Computed values

compound	space group	case	lab value	method	remark	result
Y2Th4SnSe12	No. 12	-	-	DFT-r2SCAN	-	crystallographic density D_x 5.72 g/cm3; energy relative to competing phases 80 meV/atom; cohesive energy per atom 5.28 eV per atom
BaNiAs2	No. 63	(001)-oriented surface, spin-paired calculation	-	DFT-r2SCAN	-	work function Φ 3.23 eV
CaLaN3	No. 109	(100)-oriented surface	-	DFT-r2SCAN	-	valence band maximum below the vacuum level 2.32 eV
HgSn13Se26	No. 148	-	-	r2SCAN+rVV10	-	mean surface energy of the equilibrium morphology 0.31 J m-2; Wulff area fraction of the main facet family 51 %; flatness of the minimum-surface-energy crystal shape 2.69; elongation of the Wulff polyhedron 1; formation energy ΔE_f for a 5 nm crystallite -0.349 eV per atom
V8Ru3Pd	P4/mmm	-	-	DFT-r2SCAN	-	ΔH_f -0.27 eV per atom
HgZn3Te4	No. 121	interstitial H	-	the study of a defect in DD-RSH-CAM (with r2SCAN+rVV10's lattice and size correction)	-	DD-RSH-CAM donor transition level below the conduction band minimum 0.83 eV; defect acceptor ionization energy E_A − E_V from DD-RSH-CAM 1.24 eV; deepest defect level from the nearest band edge (DD-RSH-CAM) 0.83 eV; H⁺ interstitial formation energy for E_F at the top of the valence band (DD-RSH-CAM, chemical potential set by H2 gas) 1.00 eV
olivine MgNiSiO4	-	-	-	r2SCAN+U	-	computed minimum direct band gap 4.04 eV
BiCuBr4	No. 91	-	-	DFT-r2SCAN	-	magnetization M 0.00 μB per atom
Ga4Sb3As	No. 156	-	GaAs0.25Sb0.75 (alloy, F-43m): band gap = 0.68 eV (polycrystal, 300 K, optical)	DFT-HSE06	-	computed energy band gap 0.00 eV
Ag35Se	P-6m2	-	-	DFT-r2SCAN	-	magnetization M 0.00 μB per atom
Pd3Au2Hg2Cd4	Cmmm	-	-	DFT-PBEsol	-	magnetization M 0.00 μB per atom
CsZr4N5	R-3m	-	-	DFT-r2SCAN	-	energy relative to competing phases 41 meV/atom
Ba2Sr2Bi2I	No. 166	-	-	r2SCAN+rVV10	the magnetic order is undecided	magnetization M 0.07 μB per atom
Ni2MnGa	No. 225	-	bulk modulus = 146 GPa (L2_1)	DFT-PBEsol	-	bulk modulus K 183 GPa
CaNdSc4O8	No. 14	(10-1)-oriented surface	-	DFT-r2SCAN	-	specific surface energy 1.16 J m-2
NiPtBe2	No. 225	-	-	DFT-r2SCAN	-	ΔH_f -0.65 eV per atom
MgPd2Ga	No. 225	-	-	DFT-r2SCAN	-	modulus of rigidity (G) 35 GPa; E 97 GPa
Sc2NiGe6	Cmmm	(150) surface, no spin	-	DFT-r2SCAN	-	specific surface energy 1.13 J m-2
ThOs2P2	P4/nmm	(111) surface	-	DFT-r2SCAN	-	work function Φ 4.30 eV
strontium metagermanate	No. 2	-	-	derived from the study of a defect (r2SCAN, against HSE06's band edges), and from the study of self-trapping (r2SCAN, with the carrier's self-interaction removed)	-	reaction energy for replacement of a hole by a proton -1.88 eV
Zn2Sn5P8	No. 111	-	-	DFT-r2SCAN	-	volume 23.9 Å3/atom
Cs2NiAl4Si2	No. 68	-	-	r2SCAN+rVV10	-	ΔH_f -0.17 eV per atom
Mg3InTe4	R-3m	-	-	DFT-r2SCAN	-	magnetization M 0.00 μB per atom
Ba16Sr7CuU8O48	No. 2	-	-	DFT-HSE06	-	magnetization M 0.01 μB per atom